Computed values

[DFT (r2SCAN)] PtSc4Se2S (P2/m): sulfur 3p occupation number per atom = 4.8, mean energy of the filled sulfur 3p states measured from the Fermi level = -5.24 eV
[DFT (r2SCAN)] Sr2AuZn4Ge3 (P-4m2): germanium 4p occupation number per atom = 4.0, mean energy of the filled germanium 4p states measured from the Fermi level = -2.75 eV
[DFT (r2SCAN)] MgTa4Se8 (P63/mmc): tantalum 5d occupation number per atom = 4.0, mean energy of the filled tantalum 5d states measured from the Fermi level = -2.82 eV, selenium 4p occupation number per atom = 4.5, mean energy of the filled selenium 4p states measured from the Fermi level = -3.52 eV
[DFT (r2SCAN)] ZrRuIn5 (P4/mmm): zirconium 4d occupation number per atom = 3.2, mean energy of the filled zirconium 4d states measured from the Fermi level = -2.20 eV, ruthenium 4d occupation number per atom = 7.7, mean energy of the filled ruthenium 4d states measured from the Fermi level = -2.00 eV, indium 5s occupation number per atom = 1.0, mean energy of the filled indium 5s states measured from the Fermi level = -6.16 eV
[DFT (r2SCAN)] Ba3InRu2O9 (P-3m1): barium 5p occupation number per atom = 5.9, mean energy of the filled barium 5p states measured from the Fermi level = -11.80 eV, indium 5s occupation number per atom = 0.5, mean energy of the filled indium 5s states measured from the Fermi level = -7.45 eV, indium 5p occupation number per atom = 0.7, mean energy of the filled indium 5p states measured from the Fermi level = -5.32 eV
[r2SCAN+rVV10] C16H14ClNO3S (P1): nitrogen 2p occupation number per atom = 3.6, occupied N 2p band center relative to the valence band maximum = -3.95 eV, sulfur 3p occupation number per atom = 3.8, occupied S 3p band center relative to the valence band maximum = -3.73 eV, chlorine 3p occupation number per atom = 5.1, occupied Cl 3p band center relative to the valence band maximum = -3.62 eV
[DFT (r2SCAN)] LaPt4ZnAl2 (R-3m): lanthanum 5d occupation number per atom = 2.0, mean energy of the filled lanthanum 5d states measured from the Fermi level = -2.27 eV, lanthanum 4f occupation number per atom = 0.2, mean energy of the filled lanthanum 4f states measured from the Fermi level = -1.80 eV, platinum 5d occupation number per atom = 9.1, mean energy of the filled platinum 5d states measured from the Fermi level = -3.59 eV
[r2SCAN+rVV10] Cs3La2DySe6 (C2/m): selenium 4p occupation number per atom = 4.9, occupied Se 4p band center relative to the valence band maximum = -1.14 eV
[DFT (r2SCAN)] CaMgRh (P-62m): rhodium 4d occupation number per atom = 9.1, mean energy of the filled rhodium 4d states measured from the Fermi level = -1.68 eV
[r2SCAN+rVV10] C14H14N4S2 (P21/c): carbon 2p occupation number per atom = 2.7, occupied C 2p band center relative to the valence band maximum = -5.42 eV, hydrogen 1s occupation number per atom = 0.7, occupied H 1s band center relative to the valence band maximum = -6.22 eV, nitrogen 2p occupation number per atom = 3.5, occupied N 2p band center relative to the valence band maximum = -4.99 eV
[DFT (r2SCAN)] Y6Rh2N (P21/c): yttrium 4d occupation number per atom = 1.9, mean energy of the filled yttrium 4d states measured from the Fermi level = -1.91 eV, rhodium 4d occupation number per atom = 8.4, mean energy of the filled rhodium 4d states measured from the Fermi level = -2.59 eV, nitrogen 2p occupation number per atom = 4.2, mean energy of the filled nitrogen 2p states measured from the Fermi level = -3.73 eV
[r2SCAN+rVV10] InSn2Sb3 (I4/mmm): indium 5s occupation number per atom = 1.3, mean energy of the filled indium 5s states measured from the Fermi level = -5.17 eV, indium 5p occupation number per atom = 1.8, tin 5s occupation number per atom = 1.6, mean energy of the filled tin 5s states measured from the Fermi level = -6.89 eV, tin 5p occupation number per atom = 2.3
[DFT (r2SCAN)] TiV2Mo (P4/mmm): titanium 3d occupation number per atom = 2.9, mean energy of the filled titanium 3d states measured from the Fermi level = -1.28 eV, vanadium 3d occupation number per atom = 3.9, mean energy of the filled vanadium 3d states measured from the Fermi level = -1.46 eV, molybdenum 4d occupation number per atom = 5.5, mean energy of the filled molybdenum 4d states measured from the Fermi level = -2.24 eV
[DFT (r2SCAN)] LiPbPO4 (Pna21): oxygen 2p occupation number per atom = 5.1, occupied O 2p band center relative to the valence band maximum = -2.71 eV
[DFT (r2SCAN)] Ba2ZnIn3Al4 (P-4m2): indium 5p occupation number per atom = 2.5, mean energy of the filled indium 5p states measured from the Fermi level = -2.78 eV, aluminum 3p occupation number per atom = 2.4, mean energy of the filled aluminum 3p states measured from the Fermi level = -2.74 eV
[r2SCAN+rVV10] AlRhCl6 (C2): aluminum 3p occupation number per atom = 1.5, rhodium 4d occupation number per atom = 7.6, occupied Rh 4d band center relative to the valence band maximum = -2.10 eV, chlorine 3p occupation number per atom = 5.3, occupied Cl 3p band center relative to the valence band maximum = -2.88 eV